Computed values

Compound  Case  Method  Remark  Al 2p3/2 XPS chemical shift with respect to Al bound to O and 2 C in gas-phase dimethylaluminium isopropoxide [eV]  Initial-state part of the Al 2p3/2 shift (relative to Al bonded to O and 2 C in gaseous AlMe2(OiPr)) [eV]  Final-state (screening) part of the Al 2p3/2 shift (relative to Al bonded to O and 2 C in gaseous AlMe2(OiPr)) [eV]
hydroxylated α-Al2O3(0001) slab carrying 15.3 bridging OH groups per square nanometer of surface  Al atom (in C4H10AlO; bonded to O and C, and to 2 O of the surface) of the adsorbed product of the step O-H* + AlMe2(OiPr) → O-AlMe(OiPr)* + CH4, coverage 0.73 per nm²  r2SCAN ΔSCF on r2SCAN+rVV10 geometries  not checked against measurements; the product may have lower forms  -2.03  -1.09  -0.94